Calculated properties

## amorphous InGaZnO4 of low density (5.53 g/cm³), Zn atom (bonded to 4 O; 3.15 Å from the defect) at an O vacancy holding two H (charge +2; as one H on metal and a hydroxyl; the missing O was bonded to 2 In and 2 Zn; nearest metals In at 1.9 Å, In at 2.1 Å, Zn at 2.4 Å, Zn at 3.1 Å and Ga at 3.6 Å)
r²SCAN results
remark: such values missed their lab check; a learned potential made the glass; the sign means little, as η is near 1
zinc-67 quadrupolar coupling C_Q: 21.3 MHz
ηQ: 0.94